When LaPuS3 (space group Pnma) is calculated with r2SCAN shifted to the HSE06 gap, the refractive index extrapolated to infinite wavelength is 2.74, the clamped-ion dielectric permittivity ε(∞) is 7.51, the n(589 nm) is 2.74, the birefringence in the long-wavelength limit is 0.121, the birefringence at 589 nm is 0.186 and the optical absorption edge at 1 μm⁻¹ (direct transitions only) is 1.32 eV.